Computed values

AuCuSn<sub>2</sub> (10-10) surface (space group P-3m1), slab thickness = 11.0 Å by PBEsol (remark: doubtful) → DOS within ~0.2 eV of E<sub>F</sub> 0.438 states/eV per atom
Lu<sub>2</sub>O<sub>3</sub> (space group R-3c) by PBEsol → electron band mass 0.38 m_0
SiO<sub>2</sub>, (001) thin film, thickness ≈ 9 Å by HSE06@PBE → calculated direct gap E<sub>g</sub>,dir 5.696 eV
HfSi2N4 (space group R3m) by PBE0@PBE → calculated energy band gap 4.38 eV
AuAlAsBr (space group Cc), Si-for-Al substitution (SiAl), 1 in every 8 substituted by r2SCAN (remark: doubtful: it includes the strain energy of another functional's geometry) → energy of substitution 2.08 eV
Zn6Se3TeS2 (space group P2) by Stillinger-Weber (force field) (remark: doubtful: it relaxed to a cell whose proportions differ from the given one's by over 8%) → volume 21.4 Å³/atom
RuPb<sub>2</sub> (1 0 0) surface (space group P4<sub>2</sub>/mnm), slab thickness = 16.8 Å by r2SCAN+SOC → workfunction 3.94 eV
Pt<sub>3</sub>S<sub>2</sub>Se<sub>4</sub> (space group C2/m) by PBE+D3(BJ) → heat of formation -0.40 eV per atom
W<sub>2</sub>MoS<sub>4</sub>Se<sub>2</sub> (space group Cm), 2D sheet, 2-layer-thick film by rev-vdW-DF2 (remark: doubtful) → conduction band minimum below the vacuum level 4.15 eV
Cd2MnS3 (space group P3m1), Cl substituting for S (next to 3 Cd and 1 Mn), 1 in 12 by MACE-MPA-0 (machine-learned potential) (remark: not the ground state) → energy of substitution -0.23 eV
ordered Sn<sub>0.1</sub>Si<sub>0.4</sub>Ge<sub>0.5</sub> (space group Cm), B-for-Si substitution (BSi) (site 4 of 4), 1 in every 12 substituted by r2SCAN → energy of substitution 0.90 eV
ordered YSc<sub>0.5</sub>In<sub>0.5</sub>N<sub>2</sub> (0 1 0) surface (space group C2/m), slab thickness = 6.7 Å by PBE → conduction band minimum below the vacuum level 2.44 eV
TiWAl (0 0 1) surface (space group Fmm2), slab thickness = 7.0 Å by PET-OMat-S (machine-learned potential) → surface energy per unit area 2.10 J/m²
FeCoNi (0 1 0) surface (space group Imm2), slab thickness = 3.5 Å by LDA → surface energy per unit area 3.07 J/m²
omeiite (OsAs2) (space group Pnnm), Mn substituting for Os, under +0.5% of biaxial strain in the (010) plane, 1 in 8 by r2SCAN → total spin moment per cell 2.902 μ_B, maximum local spin moment 2.890 μ_B
Sc3InN4 (space group C2/m), (010) surface, 4.9 Å film by PET-OMat-S (machine-learned potential) → surface energy per unit area 2.45 J/m²